Calculated properties

[PBEsol on HSE06 geometries] monoclinic ZrO2 [P21/c], aluminum substituting for zirconium complexed with interstitial hydrogen, charge +1, spin 1/2, about C1 symmetry, nucleus: Zr with 7 O at 2.02 to 2.33 Å, 2.14 Å from the atom with the most spin (remark: a lower, rearranged state exists; the isotropic part lacks core polarization): b(⁹¹Zr) (axial hf coupling, A∥ = a + 2b) = 0.16 MHz